Calculated properties

PET-OMat-S (machine-learned potential) predicts that tetragonal HfMn3NbTi [I4/mmm, no. 139] has a shear sound speed (polycrystalline) of 2.555 km s⁻¹ and a Debye temperature from elastic wave velocities of 349.9 K.